At the HSE06 hybrid DFT level, ZnCa₂SeS₂ (Cmc2₁) shows a net magnetization of 0.0 Bohr magnetons per atom.

At the GW (G0W0@r²SCAN) level, Ag₃YTe₃ (R3̄) (start: r²SCAN) shows a calculated bandgap energy of 1.9 eV.

According to r2SCAN meta-GGA, Nb₂CeSr₂N₆ (I4/mmm) has a volume per atom of 15 Å³ per atom.

According to r2SCAN meta-GGA, the (011̄8) Sm-type Gd surface has a surface energy of 1.0 J/m^2.